Sr₂ZnAl₇ in No. 115 / r²SCAN / energy of formation -0.28 eV per atom
ordered LaIn₀.₅Al₀.₅ in No. 225 / LDA / energy of formation -0.43 eV per atom
ZrTiN₂O in No. 12 / PBEsol / energy of formation -2.12 eV per atom
Au3Ag3Sn2 in P-6m2 / HSE06 / energy of formation -0.04 eV per atom